DFT results

Formula	Symmetry	Case	Method	Remark	Work function [eV]
Cu3Sn	P63/mmc	(11-20) surface, 11.0 Å film	HSE06	-	4.57
Ti$_2$Cr$_2$C$_3$	No. 12	(001) slab, 4.8 Å slab	mBEEF	doubtful: the cells may be in different spin or electronic states, so their differences needn't come from the stated change	4.19